Compound; System; Theory; Remark; Minimum removal energy over the sites sampled, any ligands coming from the surface [eV]
initially bare Si(111), with adatoms and rest atoms (2×2), after adsorbing 10.4 I per nm²; removal of one surface atom as SiI3(g), 1.53 nm² cell; HSE06//r2SCAN+rVV10; "not checked against measurements; a rebuilt layer, which a real surface needn't reach; an upper bound"; 0.07
initially clean ZrN(100) after O-for-N substitution at 7.2 nm⁻²; removal of one surface atom as ZrO2(g), 0.84 nm^2 surface supercell; r2SCAN+rVV10; "not checked against measurements; an upper bound"; 8.59
InP (110) surface, bare before adsorption, with 2.7 × 10¹⁴ Cl atoms/cm² adsorbed; removal of one surface atom as InCl3(g), 1.47 nm^2 surface supercell; RPBE//r2SCAN+rVV10; "not checked against measurements; a rebuilt layer, which a real surface needn't reach; an upper bound"; 3.32
initially bare Ru(10-10), after adsorbing 1.1 N per nm²; removal of one surface atom as Ru(g), 0.92 nm² cell; rev-vdW-DF2//r2SCAN+rVV10; "not checked against measurements; an upper bound; its electronic state is in doubt; r2SCAN+rVV10's magnetism here may be an artefact"; 8.52
mono-H-terminated Ge(100)-(2×1) (one H bonded to each dimer atom) following adsorption of 3.1 HCl per nm²; removal of one surface atom as GeHCl2(g), 1.28 nm^2 surface supercell; r2SCAN+rVV10; "not checked against measurements; a rebuilt layer, which a real surface needn't reach; an upper bound"; 2.70
4H-SiC(000-1):H (1 ML H on the top C layer) after substitution of 12.2 H nm⁻² by F; removal of one surface atom as CF4(g), 0.98 nm^2 surface supercell; RPBE//r2SCAN+rVV10; "not checked against measurements; a rebuilt layer, which a real surface needn't reach; an upper bound; on the hexagonally stacked one of this polytype's two terraces"; 11.64
β-Si3N4(0001) with 6.0 OH and 6.0 NH per nm², after adsorbing 0.7 HCl per nm²; removal of one surface atom as NH3(g), 1.50 nm² cell; rev-vdW-DF2//r2SCAN+rVV10; "not checked against measurements; an upper bound; the starting surface has a lower form"; 4.24
tetragonal SrTiO3(001) with TiO2 termination, initially bare, after exchange of 5.0 O/nm², each for 2 Cl; removal of one surface atom as SrCl2(g), 1.21 nm^2 surface supercell; RPBE//r2SCAN+rVV10; "not checked against measurements; a rebuilt layer, which a real surface needn't reach; an upper bound"; 3.12
I-adsorbed W(110) (θ = 4.7 I/nm², initially adsorbate-free surface); removal of one surface atom as W(g), 0.85 nm^2 surface supercell; rev-vdW-DF2//r2SCAN+rVV10; "not checked against measurements; an upper bound"; 10.15
initially bare GaAs(110), after adsorbing 4.4 H per nm²; removal of one surface atom as GaH(g), 1.35 nm² cell; RPBE//r2SCAN+rVV10; "not checked against measurements; an upper bound"; 3.08
hydroxylated α-Al2O3(1-102), with 4.1 terminal OH and 4.1 bridging OH per nm², after adsorbing 0.8 HF per nm²; removal of one surface atom as H2O(g), 1.22 nm² cell; RPBE//r2SCAN+rVV10; "not checked against measurements; an upper bound; the starting surface has a lower form"; 1.17